Task: estimate the r2SCAN meta-GGA result for HfAg (space group P4/nmm).
Answer: G-modulus 54 GPa and E 143 GPa

Task: estimate the r2SCAN meta-GGA result for ScRu2Cu3Zn4 (space group P4/mmm).
Answer: G-modulus 49 GPa and E 131 GPa